Q: What does RPBE ΔSCF on r²SCAN+rVV10 geometries give for a surface Ru atom (bonded to 9 Ru, and to C of the adsorbate; 0.1 Å above the adsorbate-free surface's top heavy atom) beside the adsorbed product of the step Me* → CH2* + H* (earlier: Me is adsorbed alone) on bare Ru(0001) slab (adsorbed at an areal density of 0.99/nm²) (remark: the product may have lower forms)?
A: The Ru 3d5/2 BE (vs. EF, one-point calibration to experiment) is 279.77 eV and the Ru 3d5/2 chemical shift referenced to the substrate's own Ru 3d5/2 line is -0.23 eV.